Computed values

[vdW-DF-cx] MoSnSe4 [#187], at the lattice parameters of MoReSe4: DOS within ~0.2 eV of E_F = 0.360 states/eV per atom
[DFT-PBEsol] Pb2BiVO6 [P4/mmm] (remark: not the ground state): DOS within ~0.2 eV of E_F = 0.231 states/eV per atom, spin polarization near the Fermi level = 75.82 %, largest single-site spin moment (m_max) = 0.944 μ_B
[LDA (VWN)] B2 PdMn [Pm-3m] (remark: not the ground state): DOS within ~0.2 eV of E_F = 0.591 states/eV per atom, Fermi velocity averaged over the Fermi surface = 5.762 10⁵ m/s, spin polarization near the Fermi level = -42.51 %, largest single-site spin moment (m_max) = 3.966 μ_B; vs observed: PdMn (P4/mmm): ordered moment 4.4 μB (for Mn, neutron diffraction)
[WC] Co2PtNiSi4 [Pm], -3% biaxial strain in the (001) plane: DOS within ~0.2 eV of E_F = 0.254 states/eV per atom
[DFT (LDA)] Mo2GaC [#194], at the lattice parameters of Nb2GaC: DOS within ~0.2 eV of E_F = 0.664 states/eV per atom
[DFT-PBEsol] LaZn2InAs [P4/nmm]: DOS within ~0.2 eV of E_F = 0.355 states/eV per atom
[BLYP+SOC] CdIn2 [Fm-3m], on the lattice of AuIn2: DOS within ~0.2 eV of E_F = 0.401 states/eV per atom, Fermi velocity averaged over the Fermi surface = 12.21 10⁵ m/s
[DFT-PBEsol] body-centered cubic Pt (remark: doubtful): DOS within ~0.2 eV of E_F = 0.968 states/eV per atom, structural energy difference ΔE relative to the hcp phase = 65.37 meV atom⁻¹